DFT results

* TaVPd4 (C2/m): DFT-r2SCAN intraband plasma frequency 3.02 eV, Fermi velocity v_F (rms) 3.55 ×10⁵ m/s, product of electrical resistivity ρ and carrier mean free path λ 21.3 ×10⁻¹⁶ Ω m², lowest free-carrier plasma energy 2.65 eV, maximum plasma frequency 3.36 eV, ρλ along the most favorable axis 17.0 ×10⁻¹⁶ Ω m²
* orthorhombic SrNiAl4 (Cmcm): DFT-r2SCAN intraband plasma frequency 4.81 eV, Fermi velocity v_F (rms) 7.16 ×10⁵ m/s, product of electrical resistivity ρ and carrier mean free path λ 16.3 ×10⁻¹⁶ Ω m², lowest free-carrier plasma energy 3.42 eV, maximum plasma frequency 6.08 eV, ρλ along the most favorable axis 10.6 ×10⁻¹⁶ Ω m²
* tetragonal BaCa2MgCu (P4/mmm): DFT-r2SCAN intraband plasma frequency 2.77 eV, Fermi velocity v_F (rms) 3.69 ×10⁵ m/s, product of electrical resistivity ρ and carrier mean free path λ 26.4 ×10⁻¹⁶ Ω m², lowest free-carrier plasma energy 2.75 eV, maximum plasma frequency 2.80 eV, ρλ along the most favorable axis 22.7 ×10⁻¹⁶ Ω m²
* monoclinic La6Ir3Pd (P2_1/m): DFT-r2SCAN intraband plasma frequency 1.96 eV, Fermi velocity v_F (rms) 2.66 ×10⁵ m/s, product of electrical resistivity ρ and carrier mean free path λ 36.5 ×10⁻¹⁶ Ω m², lowest free-carrier plasma energy 1.89 eV, maximum plasma frequency 1.99 eV, ρλ along the most favorable axis 34.3 ×10⁻¹⁶ Ω m²
* orthorhombic UAm2N4 (Pbam): DFT-r2SCAN intraband plasma frequency 1.13 eV, Fermi velocity v_F (rms) 0.83 ×10⁵ m/s, product of electrical resistivity ρ and carrier mean free path λ 36.2 ×10⁻¹⁶ Ω m², lowest free-carrier plasma energy 0.87 eV, maximum plasma frequency 1.26 eV, ρλ along the most favorable axis 30.3 ×10⁻¹⁶ Ω m²
* monoclinic Ga5Al7 (C2/m): DFT-r2SCAN intraband plasma frequency 10.02 eV, Fermi velocity v_F (rms) 13.0 ×10⁵ m/s, product of electrical resistivity ρ and carrier mean free path λ 6.76 ×10⁻¹⁶ Ω m², lowest free-carrier plasma energy 9.74 eV, maximum plasma frequency 10.41 eV, ρλ along the most favorable axis 6.43 ×10⁻¹⁶ Ω m²
* rhombohedral CaZn17Al (R3m): DFT-r2SCAN intraband plasma frequency 4.94 eV, Fermi velocity v_F (rms) 7.09 ×10⁵ m/s, product of electrical resistivity ρ and carrier mean free path λ 15.6 ×10⁻¹⁶ Ω m², lowest free-carrier plasma energy 4.92 eV, maximum plasma frequency 4.95 eV, ρλ along the most favorable axis 15.5 ×10⁻¹⁶ Ω m²
* monoclinic Cu8Zn3 (C2/m): DFT-r2SCAN intraband plasma frequency 8.79 eV, Fermi velocity v_F (rms) 11.4 ×10⁵ m/s, product of electrical resistivity ρ and carrier mean free path λ 7.43 ×10⁻¹⁶ Ω m², lowest free-carrier plasma energy 8.11 eV, maximum plasma frequency 9.41 eV, ρλ along the most favorable axis 6.66 ×10⁻¹⁶ Ω m²
* tetragonal Pr5Ga3 (I4/mcm): DFT-r2SCAN intraband plasma frequency 2.12 eV, Fermi velocity v_F (rms) 2.56 ×10⁵ m/s, product of electrical resistivity ρ and carrier mean free path λ 30.9 ×10⁻¹⁶ Ω m², lowest free-carrier plasma energy 1.78 eV, maximum plasma frequency 2.68 eV, ρλ along the most favorable axis 21.8 ×10⁻¹⁶ Ω m²
* LaNiIn4 (Cmcm): DFT-r2SCAN intraband plasma frequency 4.14 eV, Fermi velocity v_F (rms) 6.34 ×10⁵ m/s, product of electrical resistivity ρ and carrier mean free path λ 19.7 ×10⁻¹⁶ Ω m², lowest free-carrier plasma energy 3.22 eV, maximum plasma frequency 4.72 eV, ρλ along the most favorable axis 15.9 ×10⁻¹⁶ Ω m²
* tetragonal LaPt2CuAl (I-4m2): DFT-r2SCAN intraband plasma frequency 5.01 eV, Fermi velocity v_F (rms) 6.74 ×10⁵ m/s, product of electrical resistivity ρ and carrier mean free path λ 13.6 ×10⁻¹⁶ Ω m², lowest free-carrier plasma energy 4.24 eV, maximum plasma frequency 5.35 eV, ρλ along the most favorable axis 11.9 ×10⁻¹⁶ Ω m²
* orthorhombic La3Ir3Si7 (Amm2): DFT-r2SCAN intraband plasma frequency 3.43 eV, Fermi velocity v_F (rms) 4.58 ×10⁵ m/s, product of electrical resistivity ρ and carrier mean free path λ 20.6 ×10⁻¹⁶ Ω m², lowest free-carrier plasma energy 1.79 eV, maximum plasma frequency 4.04 eV, ρλ along the most favorable axis 14.9 ×10⁻¹⁶ Ω m²
* orthorhombic LiBeB14 (Imma): DFT-r2SCAN intraband plasma frequency 2.33 eV, Fermi velocity v_F (rms) 3.22 ×10⁵ m/s, product of electrical resistivity ρ and carrier mean free path λ 31.0 ×10⁻¹⁶ Ω m², lowest free-carrier plasma energy 1.86 eV, maximum plasma frequency 2.84 eV, ρλ along the most favorable axis 23.2 ×10⁻¹⁶ Ω m²
* Zr2Ni3PtSi4 (P-4m2): DFT-r2SCAN intraband plasma frequency 3.39 eV, Fermi velocity v_F (rms) 3.96 ×10⁵ m/s, product of electrical resistivity ρ and carrier mean free path λ 18.5 ×10⁻¹⁶ Ω m², lowest free-carrier plasma energy 2.42 eV, maximum plasma frequency 3.79 eV, ρλ along the most favorable axis 15.0 ×10⁻¹⁶ Ω m²
* rhombohedral YPd2Al (R-3m): DFT-r2SCAN intraband plasma frequency 6.14 eV, Fermi velocity v_F (rms) 7.39 ×10⁵ m/s, product of electrical resistivity ρ and carrier mean free path λ 10.3 ×10⁻¹⁶ Ω m², lowest free-carrier plasma energy 4.43 eV, maximum plasma frequency 6.84 eV, ρλ along the most favorable axis 8.57 ×10⁻¹⁶ Ω m²
* monoclinic Ca2Pd2Ag3 (C2/m): DFT-r2SCAN intraband plasma frequency 4.50 eV, Fermi velocity v_F (rms) 7.02 ×10⁵ m/s, product of electrical resistivity ρ and carrier mean free path λ 17.8 ×10⁻¹⁶ Ω m², lowest free-carrier plasma energy 4.14 eV, maximum plasma frequency 4.97 eV, ρλ along the most favorable axis 14.6 ×10⁻¹⁶ Ω m²